Task: estimate the DFT-r2SCAN result for CoFeO2 (P21/m).
Answer: magnetization M 0.00 μB/atom

Task: estimate the DFT-r2SCAN result for LiScHf2N4 (I-4m2).
Answer: magnetization M 0.00 μB/atom

Task: estimate the DFT-r2SCAN result for CsTi2F9 (P4/mmm).
Answer: magnetization M 0.00 μB/atom

Q: What does DFT-r2SCAN give for NaRuO2F2 (I41md)?
A: The magnetization M is 0.00 μB/atom.

Task: estimate the r2SCAN+rVV10 result for Ba2ScBi6 (Fm-3m).
Answer: magnetization M 0.06 μB/atom

Q: What does r2SCAN+rVV10 give for BiAs2Te3I3 (C2/m)?
A: The magnetization M is 0.00 μB/atom.

Task: estimate the r2SCAN+rVV10 result for Cs2Tl4SbF9 (Cm).
Answer: magnetization M 0.00 μB/atom

Task: estimate the r2SCAN+D4 result for bismuth(III) bromide (BiBr3) (R-3c).
Answer: magnetization M 0.00 μB/atom

Q: What does DFT-PBE give for KBaCaTaO5 (P4/nmm)?
A: The magnetization M is 0.00 μB/atom.

Q: What does DFT-PBE give for BaMgAsH (P63mc)?
A: The magnetization M is 0.00 μB/atom.

Q: What does DFT-PBEsol give for Sc4BCl5 (C2/m)?
A: The magnetization M is 0.00 μB/atom.

Task: estimate the DFT-r2SCAN result for VWO4 (P21212).
Answer: magnetization M 0.00 μB/atom

Q: What does DFT-r2SCAN give for TlCu2InSe4 (I-42m)?
A: The magnetization M is 0.00 μB/atom.

Task: estimate the r2SCAN+rVV10 result for NaMn2CrO6 (C2/m) (remark: the magnetic order is undecided).
Answer: magnetization M 0.30 μB/atom

Task: estimate the PBE+U result for MnV2O5 (P-1) (remark: the magnetic order is undecided).
Answer: magnetization M 0.88 μB/atom

Task: estimate the DFT-PBE result for SnRu2TeS2 (P21).
Answer: magnetization M 0.00 μB/atom

Task: estimate the DFT-PBE result for Na7LiCaAs (P4/nmm).
Answer: magnetization M 0.00 μB/atom

Q: What does DFT-r2SCAN give for Tl2CdO4 (Fd-3m)?
A: The magnetization M is 0.00 μB/atom.

Q: What does r2SCAN+U give for RbCo2F6 (P4/nmm)?
A: The magnetization M is 0.11 μB/atom.

Q: What does r2SCAN+rVV10 give for germanium(II) sulfide (GeS) (R3m)?
A: The magnetization M is 0.00 μB/atom.

Q: What does HSEsol give for Cs2PbF6 (P-31m)?
A: The magnetization M is 0.00 μB/atom.

Q: What does r2SCAN+U give for Fe2UO6 (P-31m)?
A: The magnetization M is 0.00 μB/atom.

Task: estimate the DFT-PBE result for LiYAs (P4/nmm).
Answer: magnetization M 0.00 μB/atom

Task: estimate the DFT-r2SCAN result for La5Fe2B6 (R-3m).
Answer: magnetization M 0.00 μB/atom

Task: estimate the r2SCAN+rVV10 result for K3CrS4 (Fmm2).
Answer: magnetization M 0.12 μB/atom

Q: What does r2SCAN+rVV10 give for K2C7N10 (P1)?
A: The magnetization M is 0.00 μB/atom.

Q: What does DFT-HSE06 give for Ba3Lu2Hf3O12 (R3)?
A: The magnetization M is 0.00 μB/atom.

Q: What does DFT-PBE give for yttrium orthochromite (YCrO3) (Pnma)?
A: The magnetization M is 0.00 μB/atom.

Q: What does DFT-r2SCAN give for LaMgCu2 (Fm-3m)?
A: The magnetization M is 0.00 μB/atom.

Q: What does DFT-r2SCAN give for Pt3Sn7Bi2 (P3m1)?
A: The magnetization M is 0.00 μB/atom.

Task: estimate the DFT-r2SCAN result for Cs2Pb3S4 (R3).
Answer: magnetization M 0.00 μB/atom

Q: What does DFT-r2SCAN give for SrZnAsH (P3m1)?
A: The magnetization M is 0.00 μB/atom.